{"formula": "BiTeO4", "sg": "Cc", "xc": "r2SCAN shifted to the HSE06 gap", "refractive index extrapolated to infinite wavelength": 2.24, "electronic dielectric constant": 5.01, "RI at 589 nm": 2.32, "long-wavelength Δn": 0.093, "refractive-index anisotropy at 589 nm": 0.109, "Abbe's number": 22}